baddeleyite (zirconium(IV) oxide), In_Zr defect, charge 0, spin 1/2, about C1 symmetry, nucleus: Zr with 7 O at 2.06 to 2.28 Å, 2.13 Å from the atom with the most spin by r2SCAN on HSE06 geometries (remark: a lower, rearranged state exists; the isotropic part lacks core polarization; in a test radical the isotropic part was over 25% off the all-electron value) -> axial ⁹¹Zr hyperfine coupling b (A∥ = a + 2b) 0.40 MHz
amorphous ternary oxide containing indium and zinc in a mole ratio of 2 to 1, O atom (bonded to 3 In; 2.95 Å from the defect) at an O vacancy with one H 2.8 Å away (charge -1; as H on metal; the missing O was bonded to 3 In; the metals nearest to the vacant site are In at 1.4 Å, Zn at 2.0 Å, Zn at 2.4 Å, In at 2.5 Å and Zn at 3.2 Å) by r2SCAN meta-GGA (remark: not checked against measurements; a learned potential made the glass; the structure isn't a minimum in HSE06; it may ionize in a larger cell; metals trap two of the electrons, and in HSE06 such forms are almost never as stable as charge +1; without the cell's charged background, about 0.2 eV higher per unit of positive charge; with the core hole its sign may differ) -> initial-state O 1s binding-energy shift (relative to its element's mean in the defect-free film) -0.02 eV, initial-state O 1s binding-energy shift (relative to the same atom without the defect) -0.25 eV